Computed values

Compound; Symmetry; System; Method; Result
hexagonal TaWSi4; P6422, #181; -; r²SCAN; "ρ_calc 9.54 g/cm^3; decomposition energy (negative if stable) 42 meV/atom; cohesive energy per atom 6.11 eV atom⁻¹; DOS at EF 0.22 per eV per atom"
Ni8Al2Si; Cmmm; -; r²SCAN; "ρ_calc 7.69 g/cm^3; decomposition energy (negative if stable) 10 meV/atom; cohesive energy per atom 4.91 eV atom⁻¹; DOS at EF 0.56 per eV per atom"
Cu(N2)(AsF6); P212121; no spin; r2SCAN+rVV10; "ρ_calc 3.42 g/cm^3; cohesive energy per atom 3.89 eV atom⁻¹"
triclinic Y16AuGa15O48; P-1, #2; -; r2SCANh; "ρ_calc 6.45 g/cm^3; decomposition energy (negative if stable) 60 meV/atom"